Computed values

A Ni_Ga center in beta-gallium oxide (octahedral Ga site, charge -1, 2 unpaired electrons, no free-carrier scattering, 1e20 defects/cm³, averaged over directions) was studied in PBEsol (partly with r2SCAN force constants) + T-matrix and Boltzmann transport (remark: the same calculation in r2SCAN missed its lab check on dopants that give free carriers; leaves out scattering by the defect's spin or reorientation), where its lattice thermal conductivity at 300 K (with only the defect's mass change) equals 16.9 W/(m K).

Within r²SCAN, H guest atoms at the symmetric (11-23)[1-100] tilt boundary of hcp Ru (with 1.21 solute atoms per square nanometre) (remark: this method missed its lab check) is found to have a segregation energy from its most stable site in bulk Ru (negative if bound) (most stable site) of -0.21 eV.

The band of the twist of SiH2 bonded to Cl and Si (one mode per cell) at the reacting site before the step SiH2Cl* → SiH* + HCl(g) (at two bonded surface atoms (Si-SiH2Cl and Si-H)) on otherwise H-terminated Si(110) (1.3 nm² per periodic cell) was studied in GGA-PBEsol, where its harmonic wavenumber equals 656 cm-1.

Within r2SCAN ΔSCF, an In atom (with a share of the trapped electrons; neighbours O at 2.07, 2.09 and 2.27 Å; nearest metal Zn at 2.45 Å; 4.27 Å from the defect) at interstitial H (charge -1; as a hydroxyl; nearest metals Ga at 2.5 Å, Zn at 2.6 Å, Zn at 2.6 Å, In at 2.6 Å and Zn at 2.7 Å) in a-InGaZnO (In:Ga:Zn = 1:1:4) (remark: not checked against measurements; a learned potential made the glass; it may ionize in a larger cell; metals trap two of the electrons, and in HSE06 such forms are almost never as stable as charge +1; without the cell's charged background, about 0.2 eV higher per unit of positive charge) is found to have a core-level In 3d binding-energy shift (relative to its element's mean in the defect-free film) of -0.75 eV.

H_i in a-In-Zn-O (In:Zn = 1:5) (mean over samples, Fermi level at the conduction band minimum, against ½H2) was studied in r²SCAN (remark: a learned potential made the glass; the activation energy is too high, to judge by measurements), where its lowest formation energy plus long-range migration barrier (charge +1) equals -0.13 eV.

tetragonal (P42/nmc) Hf0.5Zr0.5O2 with N on 3.12% of the anion sites and compensating vacancies on 1.56% of the O sites (stress-free, one quasi-random Hf16Zr16O61N2 cell) was studied in DFT-LDA (remark: the same calculation in r2SCAN+rVV10 missed its lab check), where its energy relative to the polar Pca21 phase equals 16.1 meV per formula unit.

SnO2 (P42/mnm) with Br on 2.08% of the O sites (1.1×10²¹ cm⁻³) (periodic array of neutral dopants, at the undoped r2SCAN lattice, site symmetry m, no spin-orbit coupling) was studied in HSE06 on r2SCAN geometries (remark: not checked against measurements; another form is close in energy, and other methods may prefer it), where its Fermi level above the conduction band edge (undoped host with as many electrons in jellium) equals 1.356 eV.

Within B2GP-PLYP-D3(BJ)//ωB97X-D3(BJ), dissociative ionization of gas-phase RhBr(CO)2 by electron impact to give Rh(CO)2⁺ + Br + 2e⁻ (remark: not checked against measurements; a ground state's spin is unsure) is found to have a thermochemical threshold energy at 0 K of 11.16 eV.

Within rev-vdW-DF2, the band of the O-H stretch of hydrogen-bonded OH bonded to Mo (one mode per cell) at the reacting site after the step O-MoCl4* + H2O → O-MoCl3(OH)* + HCl (earlier: MoCl5 binds at O-H and loses Cl as HCl) on Q³ α-cristobalite SiO2(101) surface (4.9 SiOH nm⁻²) (1.6 nm² per periodic cell) (remark: not checked against measurements; the product may have lower forms) is found to have an infrared intensity (per cell, field normal to the surface) of 130 km/mol.

Within r²SCAN, RhScSi2 (Pnma) (r²SCAN meta-GGA geometry, axes labelled c, a, b from longest to shortest) is found to have a ballistic conductance per area (across the (001) plane) of 0.0936 ×10¹⁵ S/m², a ballistic conductance per area (across the (100) plane) of 0.184 ×10¹⁵ S/m², a ballistic conductance per area (across the (010) plane) of 0.269 ×10¹⁵ S/m², a ballistic conductance per area (across the (110) plane) of 0.255 ×10¹⁵ S/m², a ballistic conductance per area (across the (101) plane) of 0.165 ×10¹⁵ S/m² and a ballistic conductance per area (across the (011) plane) of 0.250 ×10¹⁵ S/m².

A Zn_Si center in beta-silicon nitride (charge -1, spin 1/2, about Cs symmetry, nucleus: Si with 4 N at 1.72 to 1.74 Å, 1.74 Å from the atom with the most spin, mean of 2 alike) was studied in PBEsol on HSE06 geometries, where its net spin on the atom (in its Voronoi cell) equals 0.006 electrons.

Within ωB97M-V//ωB97X-D3(BJ), gaseous CH2F (name: fluoromethyl radical) (remark: not checked against measurements) is found to have a vertical ionization energy of 9.42 eV and an anion vertical detachment energy of 1.05 eV.

Within r2SCAN+rVV10, the 6-cation-layer brookite TiO2(100) slab in vacuum (indexing cell 9.2 Å × 5.4 Å × 5.1 Å, H2O uptake of 3 per 28 Å² per side) (remark: not checked against measurements; some molecules are loosely bound and turn easily; sensitive to the arrangement of H) is found to have a magnitude of the difference between its faces' vacuum levels of 0.02 eV and a change in ionisation energy from the bare film (from the bulk band edge, mean of both faces) of -1.16 eV.

Within ωB97X-D3(BJ), the gas-phase oxidative addition Ru(Me-amd)2(CO) + NH3 → RuH(Me-amd)2(NH2)(CO) (Me-amd: N,N'-dimethylacetamidinate) (remark: a species has a lower, rearranged form) is found to have a reaction entropy at 298 K and 1 bar of -174.9 J/(mol K) and a zero-point contribution to the reaction enthalpy of 6.9 kJ/mol.

A Fe_i center in 4H-silicon carbide (4H polytype, charge 0, spin 1, about C3v symmetry, nucleus: Si with 4 C at 1.85 to 2.05 Å and 1 Fe at 2.21 Å, 2.21 Å from the atom with the most spin, mean of 3 alike) was studied in DD-PBE0 on HSE06 geometries, where its net spin on the atom (in its Voronoi cell) equals 0.012 electrons.

Within rev-vdW-DF2, the bond-breaking step that turns adsorbed Al(CH3)2Cl into adsorbed Al(CH3)2 plus chlorine adatom on Al/Co-terminated CoAl(110) (remark: this method missed its lab check; it probably has a faster way to split; no saddle was found on the path) is found to have an energy of the proposed path's top above the adsorbed reactant of 0.00 eV and an energy of the proposed path's top relative to the gas-phase reactant of -1.55 eV.